DFT results

When gaseous RhCp(CO)(thf)⁻ (doublet, in loosely held pieces, anion of: carbonyl(cyclopentadienyl)(tetrahydrofuran)rhodium) is calculated with ωB97X-D3(BJ), the shortest Rh-C distance is 1.800 Å.

We ran ωB97X-D3(BJ) on gaseous RhCp(vtms)(CO)⁺ (doublet, cation of: carbonyl(cyclopentadienyl)(vinyltrimethylsilane)rhodium) and found that its shortest Rh-C distance (center to ligand) is 1.927 Å, its longest Rh-C distance (center to ligand) is 2.275 Å, its C-Rh-Cp angle is 128 degrees, its C-Rh-vtms angle is 97 degrees and its Cp-Rh-vtms angle is 130 degrees.